DFT results

We ran DFT (r2SCAN) on monoclinic BaCaMg4Sb2Bi2 in Cm and found that its atomic volume is 31.5 Å3/atom.
We ran PET-OMat-S+D3(BJ) (machine-learned potential) on trigonal SrCa2Te3 in P-3m1 and found that its lowest zone-center optical phonon frequency (negative if imaginary) is 70.47 1/cm, its lattice thermal conductivity at room temperature, averaged over x, y and z is 6.468 W/m-K, its lattice thermal conductivity perpendicular to the c axis at room temperature is 6.440 W/m-K, its c-axis κ_lat at room temperature is 6.524 W/m-K and its mean phonon thermal conductivity κ_ph at room temperature, excluding phonon-isotope scattering is 6.681 W/m-K.